Ta3V2CN4 in P-6m2, Ti substituting for Ta (site 1 of 2), 1 in 12 by hybrid DFT (HSE06) -> density of states within about 0.4 eV of the Fermi level 0.334 states/eV per atom
Ga12Al4AsN13P2 in P3m1, middle pair by DFT (r2SCAN) (remark: doubtful: the reference from which the result counts may be unsound) -> interaction energy of the pair (negative for attraction) -1.872 eV